Nb<sub>8</sub>Au in I4/mmm, No. 139 | GGA-PBEsol | C<sub>33</sub> 274.6 GPa | C<sub>44</sub> 52.88 GPa | Poisson's ratio (Voigt–Reuss–Hill average) 0.372 | isotropic aggregate V<sub>P</sub> 5.125 km s⁻¹ | shear sound speed (polycrystalline) 2.310 km s⁻¹ | θ<sub>D</sub> from the mean sound velocity 298.9 K
SrIn<sub>2</sub> in P6/mmm, No. 191 | GGA-PBEsol | C<sub>33</sub> 34.15 GPa | C<sub>44</sub> 31.36 GPa | Poisson's ratio (Voigt–Reuss–Hill average) 0.230 | isotropic aggregate V<sub>P</sub> 3.328 km s⁻¹ | shear sound speed (polycrystalline) 1.971 km s⁻¹ | θ<sub>D</sub> from the mean sound velocity 212.0 K
Mg<sub>3</sub>Hg<sub>3</sub>S<sub>4</sub>Se<sub>2</sub> in P3m1, No. 156 | r²SCAN | C<sub>33</sub> 88.87 GPa | C<sub>44</sub> 14.04 GPa | Poisson's ratio (Voigt–Reuss–Hill average) 0.365 | isotropic aggregate V<sub>P</sub> 3.853 km s⁻¹ | shear sound speed (polycrystalline) 1.778 km s⁻¹ | θ<sub>D</sub> from the mean sound velocity 202.5 K
LuOF in R-3m, on the lattice of DyOF | GGA-PBEsol | C<sub>33</sub> 136.4 GPa | C<sub>44</sub> 74.50 GPa | Poisson's ratio (Voigt–Reuss–Hill average) 0.282 | isotropic aggregate V<sub>P</sub> 4.522 km s⁻¹ | shear sound speed (polycrystalline) 2.490 km s⁻¹ | θ<sub>D</sub> from the mean sound velocity 351.1 K
Ba<sub>3</sub>SrTa<sub>2</sub>O<sub>9</sub> in P-3m1, No. 164 | GGA-PBEsol | C<sub>33</sub> 102.1 GPa | C<sub>44</sub> 52.28 GPa | Poisson's ratio (Voigt–Reuss–Hill average) 0.283 | isotropic aggregate V<sub>P</sub> 4.827 km s⁻¹ | shear sound speed (polycrystalline) 2.656 km s⁻¹ | θ<sub>D</sub> from the mean sound velocity 354.1 K
Pd5AuBi in P4/mmm | r²SCAN | C<sub>33</sub> 174.9 GPa | C<sub>44</sub> 50.53 GPa | Poisson's ratio (Voigt–Reuss–Hill average) 0.383 | isotropic aggregate V<sub>P</sub> 3.900 km s⁻¹ | shear sound speed (polycrystalline) 1.699 km s⁻¹ | θ<sub>D</sub> from the mean sound velocity 219.1 K
Mo<sub>4</sub>CuGeC<sub>2</sub> in P-6m2, No. 187 | HSE | C<sub>33</sub> 278.4 GPa | C<sub>44</sub> 100.6 GPa | Poisson's ratio (Voigt–Reuss–Hill average) 0.312 | isotropic aggregate V<sub>P</sub> 6.279 km s⁻¹ | shear sound speed (polycrystalline) 3.285 km s⁻¹ | θ<sub>D</sub> from the mean sound velocity 466.8 K
Ga<sub>4</sub>SbSe<sub>3</sub> in I4/mmm, No. 139 | GGA-PBEsol | C<sub>33</sub> 126.7 GPa | C<sub>44</sub> 26.71 GPa | Poisson's ratio (Voigt–Reuss–Hill average) 0.301 | isotropic aggregate V<sub>P</sub> 4.176 km s⁻¹ | shear sound speed (polycrystalline) 2.230 km s⁻¹ | θ<sub>D</sub> from the mean sound velocity 269.6 K
Ni2Al3 in P-3m1, on the lattice of Rh2Al3 | GGA-PBEsol | C<sub>33</sub> 181.4 GPa | C<sub>44</sub> 70.25 GPa | Poisson's ratio (Voigt–Reuss–Hill average) 0.173 | isotropic aggregate V<sub>P</sub> 6.303 km s⁻¹ | shear sound speed (polycrystalline) 3.965 km s⁻¹ | θ<sub>D</sub> from the mean sound velocity 524.8 K
Pb2Sb2S3Po2 in P-3m1 | r2SCAN+rVV10 | C<sub>33</sub> 51.03 GPa | C<sub>44</sub> 22.41 GPa | Poisson's ratio (Voigt–Reuss–Hill average) 0.273
Ti<sub>2</sub>Sb in P6<sub>3</sub>/mmc, No. 194 | HSE03 | C<sub>33</sub> 290.1 GPa | C<sub>44</sub> 24.59 GPa | Poisson's ratio (Voigt–Reuss–Hill average) 0.394 | isotropic aggregate V<sub>P</sub> 4.948 km s⁻¹ | shear sound speed (polycrystalline) 2.069 km s⁻¹ | θ<sub>D</sub> from the mean sound velocity 266.3 K
InAl5PSb5 in P3m1 | r²SCAN | C<sub>33</sub> 115.8 GPa | C<sub>44</sub> 27.90 GPa | Poisson's ratio (Voigt–Reuss–Hill average) 0.269 | empirical-model Hv 4.693 GPa | isotropic aggregate V<sub>P</sub> 4.795 km s⁻¹ | shear sound speed (polycrystalline) 2.697 km s⁻¹
Ta<sub>3</sub>NbW<sub>2</sub>C<sub>3</sub> in P3m1, No. 156, P3m1 ordered phase, 12% dissimilar pairs | GGA-PBEsol | C<sub>33</sub> 530.2 GPa | C<sub>44</sub> 140.4 GPa | energy relative to the P3m1 ordering with 0% unlike pairs -8.896 meV per atom | Poisson's ratio (Voigt–Reuss–Hill average) 0.268 | isotropic aggregate V<sub>P</sub> 5.813 km s⁻¹ | shear sound speed (polycrystalline) 3.273 km s⁻¹
BaBiSbO<sub>6</sub> in P312, No. 149 | r²SCAN | C<sub>33</sub> 94.67 GPa | C<sub>44</sub> 32.74 GPa | Poisson's ratio (Voigt–Reuss–Hill average) 0.313 | isotropic aggregate V<sub>P</sub> 4.675 km s⁻¹ | shear sound speed (polycrystalline) 2.440 km s⁻¹ | θ<sub>D</sub> from the mean sound velocity 318.1 K
AgAl2Te4 in P-42m | r²SCAN | C<sub>33</sub> 45.11 GPa | C<sub>44</sub> 15.23 GPa | Poisson's ratio (Voigt–Reuss–Hill average) 0.329 | isotropic aggregate V<sub>P</sub> 3.113 km s⁻¹ | shear sound speed (polycrystalline) 1.572 km s⁻¹ | θ<sub>D</sub> from the mean sound velocity 165.3 K
ordered In<sub>0.25</sub>Al<sub>0.75</sub>P<sub>0.75</sub>As<sub>0.25</sub> in P3m1, No. 156, in the GaAl<sub>3</sub>P<sub>3</sub>As lattice | r²SCAN | C<sub>33</sub> 197.2 GPa | C<sub>44</sub> 34.09 GPa | Poisson's ratio (Voigt–Reuss–Hill average) 0.316 | isotropic aggregate V<sub>P</sub> 6.686 km s⁻¹ | shear sound speed (polycrystalline) 3.469 km s⁻¹ | θ<sub>D</sub> from the mean sound velocity 418.9 K
MgCdS2 in P-4m2, on the lattice of MgCdSe2 | PBEsol+D3(BJ) | C<sub>33</sub> 48.08 GPa | C<sub>44</sub> 26.53 GPa | Poisson's ratio (Voigt–Reuss–Hill average) 0.249 | isotropic aggregate V<sub>P</sub> 4.368 km s⁻¹ | shear sound speed (polycrystalline) 2.526 km s⁻¹ | θ<sub>D</sub> from the mean sound velocity 278.5 K
Hf<sub>4</sub>AuCu<sub>2</sub>Ga in R-3m, No. 166 | HSE | C<sub>33</sub> 216.7 GPa | C<sub>44</sub> 36.99 GPa | Poisson's ratio (Voigt–Reuss–Hill average) 0.364 | isotropic aggregate V<sub>P</sub> 3.865 km s⁻¹ | shear sound speed (polycrystalline) 1.789 km s⁻¹ | θ<sub>D</sub> from the mean sound velocity 228.8 K
Sr<sub>2</sub>AuP in R3m, No. 160, in the Ba<sub>2</sub>AuP lattice | GGA-PBEsol | C<sub>33</sub> 30.27 GPa | C<sub>44</sub> 6.60 GPa | Poisson's ratio (Voigt–Reuss–Hill average) 0.246
Y<sub>2</sub>Pd<sub>2</sub>O<sub>5</sub> in P4<sub>2</sub>/m, No. 84, in the Y<sub>2</sub>Co<sub>2</sub>O<sub>5</sub> lattice | GGA-PBEsol | C<sub>33</sub> 426.5 GPa | C<sub>44</sub> 61.62 GPa | Poisson's ratio (Voigt–Reuss–Hill average) 0.354 | isotropic aggregate V<sub>P</sub> 6.615 km s⁻¹ | shear sound speed (polycrystalline) 3.145 km s⁻¹ | θ<sub>D</sub> from the mean sound velocity 470.7 K
CsAgPtF<sub>6</sub> in P312, No. 149 | GGA-PBEsol | C<sub>33</sub> 22.58 GPa | C<sub>44</sub> 10.19 GPa | Poisson's ratio (Voigt–Reuss–Hill average) 0.375 | isotropic aggregate V<sub>P</sub> 2.566 km s⁻¹ | shear sound speed (polycrystalline) 1.147 km s⁻¹ | θ<sub>D</sub> from the mean sound velocity 140.3 K
ordered Mg<sub>0.5</sub>Cd<sub>0.5</sub>Se in P4/mmm, No. 123 | GGA-PBEsol | C<sub>33</sub> 126.0 GPa | C<sub>44</sub> 32.93 GPa | Poisson's ratio (Voigt–Reuss–Hill average) 0.276 | isotropic aggregate V<sub>P</sub> 4.551 km s⁻¹ | shear sound speed (polycrystalline) 2.530 km s⁻¹ | θ<sub>D</sub> from the mean sound velocity 301.9 K
Li<sub>2</sub>CaMgCl<sub>6</sub> in R3, No. 146 | GGA-PBEsol | C<sub>33</sub> 55.27 GPa | C<sub>44</sub> 17.80 GPa | Poisson's ratio (Voigt–Reuss–Hill average) 0.293 | isotropic aggregate V<sub>P</sub> 4.874 km s⁻¹ | shear sound speed (polycrystalline) 2.638 km s⁻¹ | θ<sub>D</sub> from the mean sound velocity 317.4 K
InGaAl5As7 in R3m, on the lattice of InGaAl5P7 | HSE | C<sub>33</sub> 189.7 GPa | C<sub>44</sub> 35.15 GPa | Poisson's ratio (Voigt–Reuss–Hill average) 0.336 | isotropic aggregate V<sub>P</sub> 5.954 km s⁻¹ | shear sound speed (polycrystalline) 2.956 km s⁻¹ | θ<sub>D</sub> from the mean sound velocity 356.9 K
MnWN<sub>2</sub> in P6<sub>3</sub>/mmc, No. 194 | r²SCAN (remark: doubtful) | C<sub>33</sub> 553.6 GPa | C<sub>44</sub> 62.03 GPa | orbital moment m<sub>orb</sub> of the most strongly magnetic element 0.006 μB | Poisson's ratio (Voigt–Reuss–Hill average) 0.298 | isotropic aggregate V<sub>P</sub> 6.366 km s⁻¹ | shear sound speed (polycrystalline) 3.416 km s⁻¹
Hf<sub>3</sub>Ti<sub>3</sub>CoSb<sub>2</sub> in P-62m, No. 189 | HSE | C<sub>33</sub> 217.9 GPa | C<sub>44</sub> 83.56 GPa | Poisson's ratio (Voigt–Reuss–Hill average) 0.261 | isotropic aggregate V<sub>P</sub> 4.984 km s⁻¹ | shear sound speed (polycrystalline) 2.833 km s⁻¹ | θ<sub>D</sub> from the mean sound velocity 352.4 K
TaPd<sub>5</sub>Si in P4/mmm, No. 123 | GGA-PBEsol | C<sub>33</sub> 300.7 GPa | C<sub>44</sub> 63.83 GPa | Poisson's ratio (Voigt–Reuss–Hill average) 0.370 | isotropic aggregate V<sub>P</sub> 4.979 km s⁻¹ | shear sound speed (polycrystalline) 2.261 km s⁻¹ | θ<sub>D</sub> from the mean sound velocity 307.8 K
Ca<sub>3</sub>AsClBr<sub>2</sub> in P4/mmm, No. 123 | LDA | C<sub>33</sub> 103.2 GPa | C<sub>44</sub> 18.20 GPa | Poisson's ratio (Voigt–Reuss–Hill average) 0.242 | isotropic aggregate V<sub>P</sub> 4.818 km s⁻¹ | shear sound speed (polycrystalline) 2.809 km s⁻¹ | θ<sub>D</sub> from the mean sound velocity 310.1 K
CdBi2O6 in P-31m | r²SCAN | C<sub>33</sub> 107.8 GPa | C<sub>44</sub> 34.68 GPa | Poisson's ratio (Voigt–Reuss–Hill average) 0.335 | isotropic aggregate V<sub>P</sub> 4.444 km s⁻¹ | shear sound speed (polycrystalline) 2.212 km s⁻¹ | θ<sub>D</sub> from the mean sound velocity 305.1 K
LiAgScAlS4 in I-4 | HSE | C<sub>33</sub> 61.66 GPa | C<sub>44</sub> 21.05 GPa | Poisson's ratio (Voigt–Reuss–Hill average) 0.353 | isotropic aggregate V<sub>P</sub> 4.898 km s⁻¹ | shear sound speed (polycrystalline) 2.336 km s⁻¹ | θ<sub>D</sub> from the mean sound velocity 279.0 K
Sc<sub>3</sub>HfCd<sub>4</sub> in P4/mmm, No. 123 | r²SCAN | C<sub>33</sub> 98.48 GPa | C<sub>44</sub> 67.15 GPa | Poisson's ratio (Voigt–Reuss–Hill average) 0.310
Au<sub>6</sub>NiBi in P4/mmm, No. 123, in the Pd<sub>6</sub>NiBi lattice | HSE | C<sub>33</sub> 288.6 GPa | C<sub>44</sub> 52.39 GPa | Poisson's ratio (Voigt–Reuss–Hill average) 0.430 | isotropic aggregate V<sub>P</sub> 4.028 km s⁻¹ | shear sound speed (polycrystalline) 1.407 km s⁻¹ | θ<sub>D</sub> from the mean sound velocity 190.0 K